Simulation summary

Crystal  Symmetry  Case  Theory  Remark  Isotropic hyperfine constant a(²⁹Si) [MHz]  A<sub>dip</sub>(²⁹Si) (A∥ = A<sub>iso</sub> + 2A_dip) [MHz]
3C-SiC  F-43m  Zn on Si's site, 3C polytype, charge +1, spin 3/2, about Td symmetry, nucleus: Si with 4 C at 1.88 to 1.89 Å, 3.46 Å from the atom with the most spin, mean of 12 alike  r²SCAN on HSE06 geometries  the isotropic part lacks core polarization  1.90  -0.10
diamond cubic Si  -  tellurium-vacancy complex, charge 0, spin 1, about C3v symmetry, nucleus: Si with 4 Si at 2.36 Å, 3.95 Å from the atom with the most spin, mean of 3 alike  DD-PBE0 on HSE06 geometries  the ground state is unsure; the isotropic part lacks core polarization  -8.32  -1.53